Simulation summary

According to r2SCAN+rVV10, a neutral N atom on Si's site in H-terminated 4H-SiC(11$\bar{2}$0) (1.07 nm² cell) has a Bader charge of the N atom (in the top atomic layer, without that site's H) of -0.89 e.